{"compound": "Ti3Hf2Zr3Si8", "space_group": "Pmm2, no. 25", "system": "in the unit cell of Ti3Hf2Nb3Si8", "method": "DFT-PBE", "DOS near E_F (about ±0.4 eV) [states/eV per atom]": 0.533}
{"compound": "Co3Ni2Si10", "space_group": "Immm, no. 71", "method": "DFT (r2SCAN)", "DOS near E_F (about ±0.4 eV) [states/eV per atom]": 0.197}
{"compound": "LiCrF3", "space_group": "P2_13, no. 198", "method": "revPBE", "DOS near E_F (about ±0.4 eV) [states/eV per atom]": 0.343, "electron spin polarization in an energy window around E_F [%]": 100, "largest local magnetic moment (spin contribution) [μB]": 3.752}
{"compound": "SbB7P8", "space_group": "Pmm2", "method": "r²SCAN+rVV10", "DOS near E_F (about ±0.4 eV) [states/eV per atom]": 0.225}
{"compound": "Ta2WMoS8", "space_group": "Pmm2, no. 25", "method": "r²SCAN+D3(BJ)", "DOS near E_F (about ±0.4 eV) [states/eV per atom]": 0.373}
{"compound": "WNb3Se7Te", "space_group": "P3m1", "method": "vdW-DF2", "remark": "doubtful", "DOS near E_F (about ±0.4 eV) [states/eV per atom]": 0.607}
{"compound": "Zr3Ti3WN7", "space_group": "Cm, no. 8", "method": "DFT-PBE", "DOS near E_F (about ±0.4 eV) [states/eV per atom]": 0.446}
{"compound": "Ta3Nb5N8", "space_group": "Imm2", "system": "+1.2% uniaxial strain along [001]", "method": "DFT-PBE", "DOS near E_F (about ±0.4 eV) [states/eV per atom]": 0.198, "total energy per atom referenced to zero strain [meV atom⁻¹]": 2.326, "uniaxial tensile stress (negative in compression) [GPa]": 5.871}
{"compound": "Hf2ZrNbSe8", "space_group": "P-4m2, no. 115", "method": "DFT (LDA)", "remark": "doubtful", "DOS near E_F (about ±0.4 eV) [states/eV per atom]": 0.369}
{"compound": "TaHfC2", "space_group": "P-6m2, no. 187", "method": "revTPSS", "DOS near E_F (about ±0.4 eV) [states/eV per atom]": 0.367}
{"compound": "LaRu4P12", "space_group": "Im-3, no. 204", "system": "under biaxial strain of -0.5% in the (001) plane", "method": "DFT (r2SCAN)", "remark": "doubtful", "DOS near E_F (about ±0.4 eV) [states/eV per atom]": 0.162}
{"compound": "TiNb5W2C4", "space_group": "Pm, no. 6", "system": "+1.6% axial strain in the [001] direction", "method": "rSCAN", "DOS near E_F (about ±0.4 eV) [states/eV per atom]": 0.383}